Simulation summary

We ran PBEsol on ordered In0.25Ga0.75As (010) (Cm, #8) (8.2 Å thick film) and found that its mean nearest-neighbor separation is 2.463 angstrom, its slab thickness d between the centres of the outermost atoms is 6.841 angstrom and its shortest interatomic distance d_min is 2.420 angstrom.